DFT results

At the r2SCAN level, YRhSi3 (space group I4mm, No. 107) shows a K_0 of 130 GPa.

According to optB86b-vdW, InAlI4 (space group I41/a) has an average volume per atom of 40.4 Å³ per atom.

According to r2SCAN+U, CdMnV2O6 (space group Amm2) has a site magnetic moment (max.) of 4.09 μB, a magnetisation μ_0M of 0.53 T and an energy by which FM order is favored over the best competing order of 7 meV per magnetic atom.

At the r2SCAN level, Mn2Fe2RhZn (space group P4/nmm, No. 129) shows a magnetic moment of 0.00 μB per atom.

According to an optimally tuned hybrid (PBE-based), Pb2O3 (space group R-3) has an optimally tuned α_SR of 17.5 % and a spread of the Wannier function used for tuning of 1.10 Å².

At the r2SCAN level, double perovskite Ba2ScTaO6 (space group Fm-3m) shows a ΔE for O2 release of 11.16 eV per molecule and a relative mass loss Δm/m_0 for the first O2 release step of 10.1 %.

At the r2SCANh level, Sr2LuTaO6 (space group Fm-3m) shows a calculated band-gap energy of 4.96 eV.

According to a study of an altermagnet's splitting in HSE06 (with r2SCAN's k-mesh correction), Mn2O(AsO4) (space group C2/c, No. 15) has a HSE06 mean altermagnetic band splitting of 0.070 eV.